Compound & Symmetry & Case & Functional & Remark & Result \\
\hline
Cd3HgSe4 & #31 & (010)-oriented surface, 14.9 Å thick & HSE06 & - & mean distance to the nearest neighbour 2.617 Å; distance between the film's outermost nuclei 13.01 Å; shortest distance between two atoms 2.519 Å \\
ZrMoSi & #62 & - & AM05 & - & density of states within about 0.4 eV of the Fermi level 0.482 states/eV per atom \\
Sc3Pt2Al & #71 & (100)-oriented surface, 7.1 Å thick & r²SCAN & - & density of states within about 0.2 eV of the Fermi level 0.650 states/eV per atom \\
TaPt8 & #139 & - & EAM (force field) & without LO-TO splitting & highest zone-center phonon frequency 145 cm-1 \\
Cu2HgSnSe2S2 & Fmm2 & - & r²SCAN & - & volume 23 Å³/atom \\
Sc3TaNb2C6 & #12 & - & PBEsol+DMFT & - & theoretical band gap 0.0 eV \\
Zr2BiAs & #194 & substitutional Pb on the Bi site (Pb_Bi), substituted fraction x = 1/8 & HSE06 & - & density of states within about 0.4 eV of the Fermi level 0.330 states/eV per atom \\
Bi3SbTe6 & #11 & - & MACE-MPA-0 (machine-learned potential) & - & lowest optical phonon at the zone centre (negative if imaginary) 17.77 cm⁻¹ \\
Sc2AsSe & #166 & (11-20)-oriented surface, 9.5 Å thick & HSE06 & doubtful: it includes the strain energy of another functional's geometry & surface energy 1.2 J/m2 \\
HNiOF & #160 & substitutional Pd on the Ni site (Pd_Ni), substituted fraction x = 1/7 & HSE06 & doubtful: the run may have ended in a false, metastable or unconverged electronic or spin state & theoretical widest gap near the Fermi level 3.681 eV; theoretical gap between filled and empty levels 3.681 eV; net spin moment of the cell 10 μB \\
Mg4MnNi7 & #10 & far configuration & r²SCAN & - & shortest distance between the two Mn atoms 4.793 Å \\
Rh3Ga4 & R-3m & neutral Rh vacancy (14-fold site), 28-atom cell & mBEEF & - & density of states within about 0.4 eV of the Fermi level 0.433 states/eV per atom \\
HgZn4SeTe4 & #8 & (010)-oriented surface, 4.3 Å thick & HSE06 & - & theoretical smallest direct gap 2.923 eV \\
GaAl3N2Sb2 & Cmm2 & Ge substituting for Sb, 1 in 8 & PET-MAD-S 1.6 (machine-learned potential) & - & substitution energy 0.2 eV \\
Pt2NiCuAl6 & #156 & (11-20)-oriented surface, 8.3 Å thick & MACE-MPA-0 (machine-learned potential) & - & surface energy 1.3 J/m2 \\
La6GeBi2Te3 & #12 & neutral La interstitial (La_i), 36-atom supercell & HSE06 & - & density of states within about 0.4 eV of the Fermi level 0.372 states/eV per atom \\
Ag3CuAl3 & #107 & - & r²SCAN & - & lattice constant a 2.964 Å; lattice constant c 24.68 Å \\
NiCuAl2 & #225 & - & PBEsol & - & lattice constant a 5.804 Å \\
Zr2S3Se & C2/m & sheet, 1 layer & r2SCAN+rVV10 & - & formation energy -1.7 eV/atom \\
double perovskite Y2CoMnO6 & - & (010)-oriented surface, 11.1 Å thick & r²SCAN & doubtful: the run may have ended in a false, metastable or unconverged electronic or spin state & work function 4.5 eV \\
TiCoNi6 & P4/mmm & - & r²SCAN & - & lattice constant a 5.008 Å; lattice constant c 3.528 Å \\
Mg2MnAu9 & P4/mmm & neutral Au vacancy (site 1 of 4), 24-atom cell & r²SCAN & - & spin polarisation near the Fermi level -6.31 %; net spin moment of the cell 9.543 μB; largest spin moment on one atom 4.513 μB \\
MnFe4PtNi2 & #8 & - & PET-OMat-S (machine-learned potential) & - & volume 12 Å³/atom \\
Sc3PdCu8 & #156 & neutral Sc vacancy (V_Sc) (next to 12 Cu, 3 Pd and 1 Sc), 36-atom supercell & HISS & - & density of states within about 0.4 eV of the Fermi level 0.431 states/eV per atom \\